First-principles data

When the (010) surface of ScZr7 [Immm] (9.8 Å film) is calculated with DFT (PBEsol), the WF is 3.51 eV.
We ran HSEsol on the (110) surface of MnFe3CoNi [P4mm] (6.9 Å film) (remark: doubtful) and found that its WF is 4.56 eV.
We ran r2SCAN+SOC on the (11-20) surface of Mg4PtSi2 [R-3m] (4.4 Å film) and found that its WF is 3.61 eV.
We ran DFT (r2SCAN) on the (100) surface of Rh3Pt7 [C2/m] (20.6 Å film) and found that its WF is 4.91 eV.
We ran optPBE-vdW on the (001) surface plane of Zr4TaN4 [I4/m] (film 6.9 angstroms in thickness) and found that its WF is 3.32 eV.
We ran DFT (PBEsol) on the (100) surface plane of MgZr3N4 [I4/mmm] (film 4.5 angstroms in thickness) and found that its WF is 2.08 eV.
When the (11-20) surface of Ir2CoPt [R3m] (5.4 Å film) is calculated with hybrid DFT (HSE06) (remark: doubtful), the WF is 5.04 eV.
When the (11-20) surface plane of Ta4AuC2As [P-6m2] (film 6.5 angstroms in thickness) is calculated with DFT (r2SCAN), the WF is 4.03 eV.
When the (11-20) surface plane of Ge3Si2C [P3m1] (film 7.4 angstroms in thickness) is calculated with DFT (r2SCAN), the WF is 4.73 eV.
When a (11-20) film of InGaTe (thickness ≈ 8 Å, Y substituted for the outermost In) is calculated with v2-sregTM, the WF is 4.10 eV.
We ran hybrid DFT (HSE06) on a (010) film of Au2Zn2Al (about 14 Å thick, orientation given in the ordered crystal's axes, with copper in place of the outermost gold) (remark: doubtful: the cells may differ in a second way, such as a distortion that only some of them made, so their differences needn't come from the stated change) and found that its WF is 4.38 eV.
When a (10-10) film of Ni2InGa2 (about 11 Å thick (on the ordered crystal's own axes), with Zn for the outermost Ga) is calculated with DFT (PBEsol), the WF is 4.62 eV.